First-principles data

We ran rev-vdW-DF2 on the band of the bend of OH bonded to Si (the lower in wavenumber of 2 such; 2 modes per cell) at the reacting site after the step Hf-O-H* + HfCl4 → Hf-O-HfCl3* + HCl (earlier: HfCl4 binds at O-H and loses Cl as HCl, then H2O replaces the grafted group's Cl with OH, releasing HCl (three times)) on low-cristobalite SiO2(101) (single-silanol coverage: 4.9 nm⁻²) (1.6 nm² supercell) (remark: not checked against measurements; the product may have lower forms; less sure, as it couples to atoms that were held) and found that its surface-normal component of the infrared intensity per cell is 73 km/mol.